Computed values

In₃SbSe₃Te₃ (Cm) / PBEsol / density ρ 6.353 g/cm³ / mean nearest-neighbour distance 2.747 Å / a-axis lattice constant 19.34 Å / lattice parameter b 4.132 Å / lattice parameter c 7.127 Å / lattice angle β of the conventional cell 94.44 deg
Nb₃ReS₄Se₄ (P3m1), at 4 GPa / GFN1-xTB (tight binding) / atomic volume 15.9 Å3/atom
Bi₂Br₃I₃, ultrathin sheet, +4.8% uniaxial strain in its plane, at right angles to a shortest lattice vector / PBE / energy difference ΔE with respect to the unstrained lattice 3.879 meV per atom / 2D uniaxial stress σ (positive in tension) 0.424 N/m
LiCuH₂ (P6₃/mmc) / optB88-vdW (remark: doubtful: it includes the strain energy of another functional's geometry) / formation enthalpy -0.05 eV/atom
Mn₃Co₃GaPb (P4mm), on the lattice of Mn3Co3GaGe / PBEsol / net spin moment 1.12 μB/atom
YbSnWO₆ (P4mm), at 6 GPa / r2SCAN / atomic volume 13.0 Å3/atom
In₃GaP₄ (P-43m), -1.2% uniaxial strain along [110] / PET-OMat-S (machine-learned potential) / atomic volume 24.8 Å3/atom
CaZn₂P₂ (P-3m1), -3% uniaxial strain along [0001], other dimensions held / PBEsol+D3(BJ) / energy difference ΔE with respect to the unstrained lattice 7.799 meV per atom / σ_uniaxial (tensile > 0) -4.452 GPa